## HgCd2S2Se [P3m1], (11-20) surface, 6.3 Å film
PBE+D3(BJ) results
remark: doubtful: it includes the strain energy of another functional's geometry
surface energy γ: 0.48 J/m2

## beta-CoAl(110) slab, slab thickness = 4.0 Å
EAM (force field) results
surface energy γ: 3.05 J/m2

## Ir₂Pd(100) slab [I4/mmm], slab thickness = 4.1 Å
PBE results
workfunction: 4.90 eV

## SrAl2Si2 [P-3m1], (11-20) surface, 4.2 Å film
PBEsol results
ionization energy: 4.10 eV

## Ti₂TaNbAl₁₂ [Pmmm], neutral V_Al (site 1 of 6), 32-atom host supercell
r²SCAN results
average displacement of first-nearest-neighbor atoms away from the defect site: -0.024 Å
maximum host-atom displacement: 0.060 Å

## TaNbS4, sheet
PBEsol results
cell parameter a: 3.299 Å
⟨dNN⟩: 2.454 Å
out-of-plane distance between the outermost atoms: 3.148 Å
mean separation ⟨d⟩ between tantalum and its 6 closest neighbors: 2.457 Å
mean separation ⟨d⟩ between niobium and its 6 closest neighbors: 2.465 Å

## ScTaO₄ [I4₁md]
PBE results
calculated largest energy gap near the Fermi level: 3.280 eV
calculated energy gap between occupied and unoccupied states: 3.280 eV

## ordered Si₀.₅Ge₀.₃₇₅Sn₀.₁₂₅ [P3m1], Bi_Sn, 1 out of 4
MACE-MPA-0 (machine-learned potential) results
substitutional energy: 0.60 eV

## LaScAl2O6 [Imm2], (100) surface, 8.0 Å film
r²SCAN results
ionization energy: 6.47 eV

## MnPTe₃, 2D sheet
PBE results
remark: doubtful
DOS within ~0.4 eV of EF: 0.487 states/eV per atom

## FeCoNi [C2/m]
MACE-MPA-0 (machine-learned potential) results
formation enthalpy: 0.02 eV atom⁻¹

## ZnSiCl6, sheet
HSE06@PBE results
electron affinity (EA): 3.34 eV

## TiNiSi₂ [Pmmm], Zn_Ni, 1 out of 8
PBEsol results
substitutional energy: 0.78 eV

## ZnSiPAs(010) slab [Cc], slab thickness = 11.6 Å
AM05 results
electron affinity (EA): 4.39 eV

## Cu₃Se₂(100) slab [P4̄2₁m], slab thickness = 6.2 Å
vdW-DF2 results
workfunction: 5.53 eV

## AuBr [P4₂/ncm], 2D sheet, 3-layer
r2SCAN+D3(BJ) results
remark: doubtful
⟨dNN⟩: 2.475 Å
out-of-plane distance between the outermost atoms: 16.51 Å
avg. interlayer spacing: 6.258 Å